DFT results

Crystal; Space group; System; Method; Remark; Result
4H-carborundum; -; S_Si defect, 4H polytype, charge -1, spin 1/2, on the quasi-cubic site of Si, about Cs symmetry, nucleus: S with 3 C at 1.87 to 1.92 Å, part of the defect, 1.91 Å from the atom with the most spin; HSE; -; "quadrupole coupling constant (QCC) eQV_zz/h for sulfur-33 48.1 MHz; asymmetry parameter η 0.02; Voronoi spin population of the atom 0.139 electrons; s-orbital spin population in the atom's PAW sphere 0.123 electrons; local p-channel spin population (PAW-sphere projection) -0.006 electrons; d-orbital spin population in the atom's PAW sphere 0.022 electrons"
single Zn atom adsorbed at the B step edge (triangular microfacet) of Ti(0001); -; -; r²SCAN+rVV10; "this method missed its lab check on barriers; the program warned about an electronic state"; "downhill hopping barrier across the step, from the upper edge 0.672 eV; exchange barrier for interlayer transport down the step, measured from the upper-edge site 0.269 eV"
Ni2Si; Pnma; interstitial B, another low site, B next to 6 Ni and 3 Si, 1.30 Å from the nearest ideal Si site; r²SCAN; -; "ħω_min of the three B normal modes (frozen host) 46 meV; ħω_2 of B in the frozen host (ω1 ≤ ω2 ≤ ω3) 71 meV; energy of the highest of the three local vibrational modes of B in a frozen host lattice 90 meV"
HfCp(NH)Cl adsorbed on Hf/N-terminated HfN(100); -; -; optB88-vdW//rev-vdW-DF2; the same calculation in rev-vdW-DF2 missed its lab check; formation energy E_f with respect to solid hafnium and gaseous CH4, HCl, NH3 and H2 -0.13 eV
moly disilicide; #139; P_i defect, most stable site, P taken from PH3 with release of H2; PBEsol on rescaled r²SCAN geometries; not checked against measurements; "energy of solution ΔE_sol (ZPE not included) 5.32 eV; solution energy including r2SCAN zero-point energy 5.16 eV"
amorphous Ga-Zn oxide (Ga:Zn = 1:5); -; "Zn atom (bonded to 4 O; 3.73 Å from the defect) at interstitial H (charge +1; as a hydroxyl; nearest metals Zn at 2.3 Å, Zn at 2.3 Å, Zn at 2.5 Å, Zn at 2.6 Å and Zn at 2.6 Å)"; HSE06 on r²SCAN geometries; "such values missed their lab check; a learned potential made the glass; the sign means little, as η is near 1"; ⁶⁷Zn NQCC (C_Q) -31.5 MHz
ordered In0.25Al0.75P; #215; Cr_i defect, an ordered alloy; HSE; -; "nearest-neighbor Cr-P distance (charge state +2) 2.37 Å; nearest-neighbor Cr-P distance (charge state +1) 2.49 Å; nearest-neighbor Cr-P distance (charge state 0) 2.47 Å"
amorphous Ga-Zn oxide (Ga:Zn = 5:1); -; "Ga atom (bonded to 4 O; 3.04 Å from the defect) at an O vacancy with one H 2.2 Å away (charge -1; as H on metal; the missing O was bonded to 2 Ga and 1 Zn; the metals nearest to the vacant site are Ga at 1.6 Å, Ga at 1.7 Å, Zn at 2.4 Å, Ga at 3.0 Å and Ga at 3.1 Å)"; r²SCAN; "such values missed their lab check; a learned potential made the glass; metals trap two of the electrons"; "⁷¹Ga quadrupole coupling constant (C_Q) 13.7 MHz; electric field gradient asymmetry parameter 0.41"
reaction 5 TiCl4(g) + 16 Si2Cl6(g) → Ti5Si3(s) + 29 SiCl4(g); -; -; RPBE//rev-vdW-DF2; this method missed its lab check, putting depositions too far uphill; "reaction energy (electronic) 1.73 eV; thermodynamic driving force as ΔG of reaction at 200 °C, each gas at 1 bar -2.02 eV; thermodynamic driving force as ΔG of reaction at 300 °C, each gas at 1 bar -2.68 eV; thermodynamic driving force as ΔG of reaction at 400 °C, each gas at 1 bar -3.30 eV"
zirconium orthosilicate; #141; v_O–F_O complex, charge -2, spin 1/2, about Cs symmetry, nucleus: Zr with 7 O at 2.23 to 2.79 Å and 1 Si at 2.52 Å, with the most spin; DD-PBE0 on HSE06 geometries; -; Voronoi spin population of the atom 0.547 electrons
SiH2Cl2 adsorbed on the Si-terminated TaSi2(10-12) surface pre-covered by 6.5 I nm⁻²; -; 1.53 nm² cell; RPBE//rev-vdW-DF2; "the same calculation in rev-vdW-DF2 missed its lab check on clean surfaces; the surface itself rearranges; an adsorbed state may be short-lived; it may split as it lands; the search may have missed a lower arrangement of the layer"; chemisorption or physisorption energy (negative if bound) 0.11 eV
adsorbate-free monoclinic HfO2(001) surface; -; ordered monolayer of the carboxylic acid C12H22O2 (R-COOH → RCOO* + H*, R = undec-10-enyl, H* on a surface anion), 2.53 molecules per nm², 2 per cell; BEEF-vdW on rev-vdW-DF2 geometries; "this kind of calculation missed its lab check; such changes were mostly too negative; the surface may rebuild to a lower form; includes a rearrangement of the surface"; change in work function after coating, taken as the vacuum-level step with band bending neglected -1.41 eV
alpha-aluminium oxide; #167; v_O–Hf_Al complex, in its lowest form at each charge; r²SCAN; "the spin is unsure; not checked against measurements"; "relaxation volume ΔV_rel of the -1 charge state, Fermi energy at the valence band edge 9.7 Å3; relaxation volume of the defect with charge -1, electron chemical potential at the CBM 1.7 Å3"
chlorine incorporated in place of oxygen in an amorphous oxide of In, Ga and Zn in the atomic ratio 3:1:1; -; at an O site originally bonded to In at 2.06 Å, In at 2.06 Å, In at 2.17 Å; HSE06 (relaxed in HSE06); "a learned potential made the glass; not checked against measurements; one site in one model"; Fermi level, counted upwards from the conduction band minimum, at which the ion takes two electrons and parts into a neutral O vacancy and a distant ion (charge +1) 0.39 eV
α-cristobalite SiO2(101) surface with 4.9 single silanol groups/nm²; -; reaction O-H* + SiHMe3 → O-SiMe3* + H2 (first ligand exchange), 1.63 nm² cell; r²SCAN+rVV10; this method missed its lab check on barriers; "intrinsic activation energy (adsorbed state to transition state) 1.60 eV; transition-state energy relative to the separated reactants 1.17 eV; ΔE‡_rev (adsorbed products → TS) 2.61 eV; overall barrier height including desorption, max(Ej − Ei) over all states i and later states j 1.60 eV"
C₃-back-bonded Si dangling bond near the polar-face interfaces of nitrided SiO2 with 4H-SiC; -; 0.7 Å into the 4H-SiC from interface 1, the Si face, (0001), of 4H-SiC against nitrided SiO2, total charge 0, reaction: Si-H + HF → Si-F + H2; RPBE; "one path at one site in one model; not checked against measurements"; forward energy barrier 1.64 eV
aqueous-phase H2F3⁻ attack cleaving the B–O linkage of a BF2-OSi(OH)3 cluster representing borosilicate glass; -; 3 further explicit waters, etchant at 1 mol/L, associative path; LC-ωPBE-D3(BJ)/SMD//B3LYP-D4; "this method missed its lab check; the change with temperature is unreliable"; lg(k/s⁻¹) per bond from Eyring theory at 80 °C and c(etchant) = 1 mol/L -0.8
hexagonal lanthanum(III) oxide; -; H_i–Zr_La complex, charge -2; r²SCAN; such values missed their lab check, which had only other elements; "initial-state La 3d core-level binding energy shift relative to the pristine crystal for an atom 2.2 Å from the defect center -0.25 eV; initial-state La 3d core-level binding energy shift relative to the pristine crystal for an atom 2.4 Å from the defect center 0.00 eV; initial-state La 3d core-level binding energy shift relative to the pristine crystal for an atom 2.5 Å from the defect center -0.01 eV; initial-state La 3d core-level binding-energy shift relative to the perfect crystal, averaged over 2 atoms 4.5 Å from the defect center -0.33 eV; initial-state La 3d core-level binding-energy shift relative to the perfect crystal, averaged over 2 atoms 4.6 Å from the defect center -0.30 eV; initial-state La 3d core-level binding energy shift relative to the pristine crystal for an atom 4.8 Å from the defect center -0.14 eV"
argutite (germanium oxide); -; Ga_Ge–Al_Ge complex, charge -1, spin 1/2, about Cs symmetry, nucleus: O with 1 Ge at 1.95 Å, 1 Al at 1.98 Å and 1 Ga at 2.05 Å, with the most spin; DD-PBE0 on HSE06 geometries; -; "isotropic ¹⁷O hyperfine constant A_iso -53.5 MHz; anisotropic part b of the ¹⁷O hyperfine interaction (A∥ = a_iso + 2b) -126 MHz; e²qQ/h for ¹⁷O -12.2 MHz; Voronoi spin population of the atom 0.828 electrons"
gas-phase abstraction reaction of Nb(CH3)3Cl2 with OH to give Nb(CH2)(CH3)2Cl2 and H2O; -; -; ωB97X-D3(BJ); a species has a lower, rearranged form; Hirshfeld partial charge on the Nb atom of the first product 0.76 e
slab of Si(111) whose top-layer atoms are each capped with one H; -; etch step (*Si)Ge(OH)3 + H(g) → *Si• + GeH(OH)3(g) (H• breaking the last Ge-Si back bond, from the Ge side), 1.15 nm² cell; HSE06-D3(BJ)//r²SCAN+rVV10; not checked against measurements; "E_rxn (non-interacting products minus non-interacting reactants) -0.52 eV; adsorbed product complex energy with respect to the isolated reactants -0.92 eV; desorption energy E_des of the volatile product 0.40 eV"
gallium substituting for hafnium near the interface of amorphous HfO2 on amorphous InGa3Zn2O8; -; 0.8 Å into the amorphous HfO2 from interface 2, at a site bonded to 6 O; HSE; "one site in one model; a metastable level; involves a charge at which the stack's own anions bond to each other; this method missed its lab check"; "trap energy ET − EV for the +1/0 transition, with respect to the a-InGa3Zn2O8 valence band 1.80 eV; conduction band minimum of amorphous InGa3Zn2O8 minus the (+1/0) charge transition level 1.06 eV; trap energy ET − EV for the +1/0 transition, with respect to the a-HfO2 valence band 1.73 eV; conduction band minimum of amorphous HfO2 minus the (+1/0) charge transition level 3.83 eV"
amorphous Ga-Zn-O with Ga:Zn = 1:1; -; "Ga atom (bonded to 4 O; 3.45 Å from the defect) at an O vacancy holding one H (charge -1; as H on metal; the missing O was bonded to 2 Ga and 1 Zn; nearest metals Ga at 1.2 Å, Ga at 1.8 Å, Zn at 2.1 Å, Ga at 3.4 Å and Ga at 3.7 Å)"; LAK on r²SCAN geometries; "such values missed their lab check; a learned potential made the glass; metals trap two of the electrons"; ⁷¹Ga quadrupole coupling constant (C_Q) 12.1 MHz
HCHO on Ir(111) at an initial Cp coverage of 1.9 nm⁻²; -; 1.61 nm² cell; r²SCAN+rVV10//rev-vdW-DF2; "the same calculation in rev-vdW-DF2 missed its lab check on clean surfaces; the layer has a lower arrangement that the search missed"; chemisorption or physisorption energy (negative if bound) -1.28 eV